First-principles data

crystal & symmetry & case & functional & remark & result \\
\hline
gas-phase protolysis RuCp2 + CH3C(O)OH → Ru(CH3C(O)O)Cp + CpH & - & - & r²SCAN-D4//ωB97X-D3(BJ) & the same calculation in ωB97M-V missed its lab check on transition metals' reaction enthalpies & reaction enthalpy at 298 K 184.3 kJ/mol \\
CuI(110) surface & - & reaction Cu* + I* + 2 pyridine(g) → Cu vacancy + CuI(py)2(g) (py = pyridine) at a top Cu atom (originally bonded to 3 I), in-plane supercell area: 1.52 nm2 & ωB97M-V//r²SCAN+rVV10 & not checked against measurements; includes a rearrangement of the surface; the vacancy's form may be peculiar to r2SCAN+rVV10 & overall reaction energy per atom removed 1.73 eV \\
amorphous 3:1:2 indium-gallium-zinc oxide & - & O atom (bonded to 3 In and 1 Ga; 3.06 Å from the defect) at an O vacancy holding one H (charge -1; as H on metal; the missing O was bonded to 1 In and 2 Zn; nearest metals Zn at 1.8 Å, Zn at 2.0 Å, In at 2.1 Å, In at 3.3 Å and Ga at 3.4 Å) & LAK on r²SCAN geometries & such values missed their lab check; a learned potential made the glass; it may ionize in a larger cell; metals trap two of the electrons, and in HSE06 such forms are almost never as stable as charge +1 & quadrupole coupling C_Q of ¹⁷O 2.83 MHz \\
Q³ α-cristobalite SiO$_2$(101) surface (4.9 SiOH nm⁻²) & - & band of the O-H stretch of hydrogen-bonded OH bonded to Si (the higher in wavenumber of 2 such; one mode per cell) at the reacting site after the step Sn-O-H* + HfCl4 → Sn-O-HfCl3* + HCl (earlier: SnCl4 binds at O-H and loses Cl as HCl, then H2O replaces the grafted group's Cl with OH, releasing HCl (three times)), slab model with a cell area of 1.6 nm² & r²SCAN+rVV10 & such values missed their lab check in r2SCAN+rVV10; the product may have lower forms & harmonic wavenumber 3672 cm-1; harmonic wavenumber with D in place of H 2674 cm-1 \\
fluorinated m-HfO$_2$($\bar{1}$11) slab with 18.3 F atoms per nm² of surface & - & surface F atom (bonded to Hf; 0.5 Å below the adsorbate-free surface's top heavy atom) beside intact adsorbed BuSH, adsorbed at a surface density of 0.76 × 10¹⁴ per cm² & r²SCAN on r²SCAN+rVV10 geometries & the surface is metastable, as it has a lower form; a bond of the surface opens & Bader charge of F (ground state) -0.68 e; Bader charge of F (with the core hole, counting its charge) 0.04 e \\
cyclo[CH$_2$CH$_2$CHCHCH$_2$CHCHCH]* → cyclo[CH$_2$CH$_2$CHCHCHCHCHCH]* + H* on the Al/Cu-terminated η2-CuAl(001) surface (axes b < c < a) & - & - & r²SCAN+rVV10//rev-vdW-DF2 & not checked against measurements & reaction energy (each species adsorbed separately) -0.09 eV \\
amorphous 2:3:1 indium-gallium-zinc oxide & - & O atom (bonded to 3 In and 1 Zn; 3.80 Å from the defect) at an O vacancy with one H 3.0 Å away (charge -1; as H on metal; the missing O was bonded to 2 Ga and 1 Zn; the metals nearest to the vacant site are Zn at 1.8 Å, In at 2.0 Å, In at 2.5 Å, Ga at 3.3 Å and Ga at 3.5 Å) & LAK on r²SCAN geometries & such values missed their lab check; a learned potential made the glass; metals trap two of the electrons, and in HSE06 such forms are almost never as stable as charge +1; includes a lasting rearrangement of the glass & quadrupole coupling C_Q of ¹⁷O 3.26 MHz \\
bare molybdenum (110) substrate & - & band of the C-C stretch of CH3 bonded to C (2 modes per cell) at the reacting site after the step ZnEt2 → ZnEt* + Et*, slab model with a cell area of 1.1 nm² & rev-vdW-DF2 & such values missed their lab check in r2SCAN+rVV10; the product may have lower forms & harmonic wavenumber (intensity-weighted mean) 973 cm-1 \\
second transition state in the aqueous cleavage of the Si-O bond of Si(OH)F2-OH by HF with H3PO4 & - & 3 further explicit waters, etchant at 1 mol/L, its parts already together, associative path; at this point: H transfer & ωB97M-V/SMD//B3LYP-D4 & - & Si-O Wiberg bond order (bond to the leaving group) 0.61; intrinsic atomic orbital charge on the central Si 2.03 e; intrinsic atomic orbital charge on the leaving O -0.78 e \\
surface-hydroxylated anatase TiO$_2$(001) (4.7 OH_t/nm²) & - & surface O atom (bonded to H, and to C of the adsorbate; accepting an H bond from O, donating an H bond to O; 1.4 Å above the adsorbate-free surface's top heavy atom) beside reacted acetone (turned into C3H7O2 (with OH from the slab, on Ti)), adsorbed at a surface density of 0.78 × 10¹⁴ per cm² & r²SCAN+rVV10 & the real surface's full reconstruction is left out; other products may be lower & bond length O-H 0.97 Å; bond length O-C (to the adsorbate) 1.42 Å; hydrogen-bond length from H to its acceptor (accepted from O) 1.67 Å; hydrogen-bond length from H to its acceptor (donated to O) 2.07 Å \\
AlN(0001) slab with a mixed top termination of 75% Al–OH and 25% Al–H$_2$O & - & Cl atom (bonded to Zr; accepting an H bond from O; one of 4 alike) of intact adsorbed ZrCl4, adsorbed at a surface density of 1.00 × 10¹⁴ per cm² & PBEsol ΔSCF on r²SCAN+rVV10 geometries & its lab check passed, but had no case like this; the slab has an unscreened polarization field; the surface is metastable, as it has a lower form; partly dissociated, with a bond stretched by over 18%; the slab's own field lowers the top's lines by roughly 0.55 eV against the substrate's; a bond of the surface opens & core-level Cl 2p3/2 binding energy (from the vacuum level of the adsorbate-free surface, calibrated to one measured line) 202.79 eV \\
gaseous MoCl5(OH) & - & name: pentachloro(hydroxo)molybdenum & CCSD(T)//ωB97X-D3(BJ) & not checked against measurements; a large triples correction & adiabatic ionization energy (the cation is rearranged) 9.20 eV; vertical electron affinity 4.30 eV; anion vertical detachment energy 4.68 eV \\
surface reaction SiH$_3$Cl* → SiH$_2$Cl* + H* over IrSi(011), Si-terminated, axes b < a < c, with a preadsorbed F density of 5.1 per nm² & - & periodic surface cell of 1.57 square nanometres & harmonic transition-state theory on optB88-vdW//rev-vdW-DF2 & the same calculation in rev-vdW-DF2 missed its lab check on clean surfaces' barriers; it may split as it lands & log10 of the forward rate constant in s⁻¹ (200 °C) 10.6; log10 of the forward rate constant in s⁻¹ (300 °C) 10.9; log10 of the forward rate constant in s⁻¹ (400 °C) 11.1 \\
clean m-WO$_3$(001) surface with an adsorbed Co_4 cluster & - & lowest total energy among the structures sampled, no cluster-surface reaction & r²SCAN+rVV10 & this method missed its lab check; may include a change of the surface itself; an atom lies within the surface; includes the cost of raising sunken adatoms to the surface & binding energy per atom against isolated adatoms (positive if bound) -0.60 eV; energy to detach one atom as an isolated adatom -0.75 eV \\
amorphous In-Ga-Zn oxide (In:Ga:Zn = 1:2:1) & - & O atom (bonded to 1 In and 2 Ga; to 1 In and 3 Ga without the defect; 3.30 Å from the defect) at interstitial H (charge -1; as a hydroxyl; nearest metals In at 2.7 Å, In at 2.9 Å, Ga at 3.1 Å, Ga at 3.2 Å and In at 3.2 Å) & r²SCAN & such values missed their lab check; a learned potential made the glass; metals trap two of the electrons, and in HSE06 such forms are almost never as stable as charge +1; includes a lasting rearrangement of the glass & quadrupole coupling C_Q of ¹⁷O 4.87 MHz; field-gradient asymmetry η 0.64 \\
HfO$_2$/Si(001) interface & - & O atom (bonded to 3 Hf at 2.10 to 2.20 Å; 2.5 Å from the defect's centre; 2.4 Å into the amorphous HfO2 from the interface) at a Si dangling bond (backed by three Si) with added OH (charge 0; 0.5 Å into the amorphous HfO2 from the interface) in a stack & HSE06 ΔSCF & atoms' shifts narrowly missed their lab check; one small model of the interface & core-level O 1s binding-energy shift (relative to the mean line inside the amorphous HfO2 without the defect) 0.24 eV \\
NTa & Fm$\bar{3}$m & substrate-free layer, 2.2 nm thick, parallel to the (100) plane, 10-layer slab at 300 K, current in the [011] direction & PBEsol + non-self-consistent spin-orbit coupling on rescaled r²SCAN geometries & not checked against measurements & ballistic conductance per width (Fermi level shifted by -0.2 eV) 32.0 G₀/nm; ballistic conductance per width (Fermi level shifted by -0.1 eV) 32.4 G₀/nm; ballistic conductance per width (Fermi level shifted by +0.1 eV) 31.6 G₀/nm; ballistic conductance per width (Fermi level shifted by +0.2 eV) 30.6 G₀/nm \\
AlEt3 adsorbed on bare wurtzite ZnO(10-10) & - & not dissociated, surface concentration 0.75E14 cm-2 & ωB97M-V//r²SCAN+rVV10 & not checked against measurements; counts from the monomer, though the vapour can be largely dimers & adsorption energy (negative if bound) -2.93 eV \\
GaN & - & Ga-site Mg complexed with Ga-site Cd, charge -1, spin 1/2, about Cs symmetry, nucleus: N with 3 Ga at 1.91 to 1.92 Å and 1 Mg at 2.05 Å, 3.11 Å from the atom with the most spin & DD-PBE0 on HSE06 geometries & - & isotropic ¹⁴N hyperfine coupling a 4.33 MHz; axial ¹⁴N hyperfine coupling b (A∥ = a + 2b) 3.07 MHz; quadrupole coupling eQVzz/h of ¹⁴N -1.55 MHz; net spin on the atom (in its Voronoi cell) 0.056 electrons \\
oxygen vacancy in amorphous In–Ga–O (In:Ga = 3:1) & - & mean value over the sites & DD-PBE0 + transition-state theory with r²SCAN prefactors & a learned potential made the glass; not checked against measurements; leaves out hops that are too fast for the theory, which lowers the mean & log10 of the lowest-barrier hop's rate per second (charge +2, the vacancy moves, at 100 °C) 5.8 \\
HF-aided aqueous reaction of water with the SiO$_2$ model cluster Si(OSiH$_3$)$_3$-OH that breaks the Si–O bond & - & 3 additional explicit water molecules, 1 M etchant, associative pathway, not the lowest path found & LC-ωPBE-D3(BJ)/SMD//B3LYP-D4 & this method missed its lab check & Gibbs energy barrier at 25 °C (largest rise from the reactants or any minimum reached first) 82.6 kJ/mol \\
ordered Hf$_{0.5}$Zr$_{0.5}$O$_2$ & Pc & Hf-site Sc complexed with O-site F, ordered alloy, lowest-energy configuration for each charge state & HSE & the supercell may bias an open shell's anisotropy; not checked against measurements & change in formation energy at a hydrostatic volume change of -1.5% (charge -1, Fermi level at the valence band top) 63 meV; change in formation energy at a hydrostatic volume change of +1.5% (charge -1, Fermi level at the valence band top) -56 meV; change in formation energy at +2% biaxial strain in the (001) plane (charge -1, Fermi level at the valence band top) -59 meV; change in formation energy at -1% strain under uniaxial stress along [100] (charge -1, Fermi level at the valence band top) -29 meV; change in formation energy at +1% strain under uniaxial stress along [100] (charge -1, Fermi level at the valence band top) 26 meV \\
an As vacancy near the interface of pseudomorphic In0.5Al0.5As on In0.5Ga0.5As(001) & - & 9.5 Å into the In0.5Ga0.5As from interface 2, at a site bonded to 2 Ga + 2 In & HSE & one site in one model; the defect moves or rebonds away from this site & net spin moment (charge state -3) 0.00 μB; shortest distance across the vacancy, Ga-In (charge state -3) 2.66 Å \\
(0001)-oriented β-Si$_3$N$_4$ with 6.0 NH$_2$ and 6.0 NH surface species per nm² & - & gain peak (mostly the symmetric N-H stretch of hydrogen-bonded NH2 bonded to Hf and Si) in the infrared difference spectrum (after less before, reacting groups only, field normal to the surface, 20 cm-1 line width) of the step N-HfCl3* + N2H4 → N-HfCl2(NHNH2)* + HCl (earlier: HfCl4 binds at N-H and loses Cl as HCl), slab model with a cell area of 1.5 nm² & r²SCAN+rVV10 & such values missed their lab check in r2SCAN+rVV10; the product may have lower forms & harmonic wavenumber 3344 cm-1 \\
amorphous gallium-zinc oxide (1:2 Ga:Zn) & - & O atom (bonded to 4 Zn; 3.28 Å from the defect) at an O vacancy holding one H (charge -1; as H on metal; the missing O was bonded to 1 Ga and 2 Zn; nearest metals Zn at 1.5 Å, Ga at 1.6 Å, Zn at 1.9 Å, Ga at 3.2 Å and Zn at 3.2 Å) & r²SCAN & not checked against measurements; a learned potential made the glass; metals trap two of the electrons, and in HSE06 such forms are almost never as stable as charge +1; without the cell's charged background, about 0.2 eV higher per unit of positive charge; with the core hole its sign may differ & initial-state O 1s binding-energy shift (relative to its element's mean in the defect-free film) -0.27 eV; initial-state O 1s binding-energy shift (relative to the same atom without the defect) -0.34 eV \\
atomic Rh adsorbed on Si-terminated MnP-type RhSi(011) (axes b < a < c) precovered with 15.2 Si per nm² & - & periodic surface cell of 1.58 square nanometres & rev-vdW-DF2 & - & net Bader charge on the adsorbate -0.79 e; work function change on adsorption 0.01 eV; highest harmonic wavenumber of the adsorbate 182 cm-1 \\
aqueous reaction CH$_3$C(O)OOH + SiF$_3$(Ge(SiH$_3$)$_3$) → CH$_3$COOH + SiF$_3$(OGe(SiH$_3$)$_3$) & - & 1 mol dm⁻³ in pure water, undissociated forms, no explicit solvent & DLPNO-CCSD(T)/CBS//B3LYP-D4 plus ωB97M-V/SMD solvation & checked against only a few measurements & Gibbs energy of reaction at 25 °C -451.8 kJ/mol \\
H/Si(111) at a coverage of one H on every top-layer Si atom & - & etch step (*Si)SiBr3 + HBr(g) → *SiH + SiBr4(g) (HBr breaking the last Si-Si back bond; once the site has reacted with 2 HBr), lateral cell size: 1.15 nm² & HSE06-D3(BJ)//r²SCAN+rVV10 with a ωB97M-V cluster correction & not checked against measurements & adsorption energy before reaction (negative if bound) -0.23 eV \\
a-MgAl$_2$O$_4$ & - & one H2O molecule & transition-state theory on r²SCAN on r²SCAN+rVV10 geometries & not checked against measurements; a learned potential made the glass; for the intact gas, which may also react with the glass; may be too low, as a cell with no path isn't counted; uncertain by an order of magnitude or more; a real film may be far more permeable; in some cells the gas reacts beyond the saddle & log10 of the permeability in mol/(m s Pa) (dilute gas, 25 °C, median over 2 cells) -57.9; log10 of the permeability in mol/(m s Pa) (dilute gas, 200 °C, median over 2 cells) -42.6; log10 of the permeability in mol/(m s Pa) (dilute gas, 400 °C, median over 2 cells) -34.9 \\
lead-doped 4H-SiC (P6_3mc) containing 3.0×10²¹ cm⁻³ of substitutional Pb_Si (6.25% of that sublattice) & - & ordered array of neutral impurities on hexagonal (h) sites, 4 nearest-neighbor C, pure host's r2SCAN lattice, local symmetry 3m, spin-orbit coupling neglected & r²SCAN & not checked against measurements; another form is close in energy, and other methods may prefer it & band velocity relative to the undoped band's (corrected for the array's band folding, conduction band, at the level that one electron per dopant would reach) 0.95; spectral weight kept by the unfolded band (conduction band, at the level that one electron per dopant would reach) 88 %; share of the band on Pb (conduction band, at the level that one electron per dopant would reach) 3.5 %; share of the band on the replaced atom before doping (conduction band, at the level that one electron per dopant would reach) 4.6 % \\
amorphous indium-zinc oxide (2:1 In:Zn) & - & In atom (bonded to 6 O at 2.11 to 2.48 Å), quenched structure 8, no defects & LAK on r²SCAN geometries & such values missed their lab check, which had only other elements; a learned potential made the glass & quadrupole coupling C_Q of ¹¹⁵In 156 MHz \\
gas-phase dissociative electron attachment e⁻ + NbF5(SMe2) → NbF5⁻ + Me2S & - & - & PBE0-D3(BJ)//ωB97X-D3(BJ) & not checked against measurements & thermochemical threshold energy at 0 K -0.93 eV \\